Al3InBSb5 (space group R3m)
functional: r2SCAN
density: 4.762 g/cm³
mean distance to the nearest neighbour: 2.582 Å
lattice constant a: 4.301 Å
lattice constant c: 53.23 Å
mean distance from the Sb site to its first shell of neighbours: 2.646 Å

AlIn3S4 (space group C2/m), Cm order with 50% unlike pairs
functional: r2SCAN
remark: doubtful: it includes the strain energy of another functional's geometry
energy relative to the Pm order: -18.14 meV/atom

Hg3SnS4 (space group P-43m), -1% biaxial strain in the (001) plane
functional: HSE06
remark: doubtful
hole mass (harmonic mean over directions): 0.934 m_e

BaNbS3 (space group Pm-3m), +1% biaxial strain in the (001) plane
functional: PBEsol
volume: 22.7 Å³/atom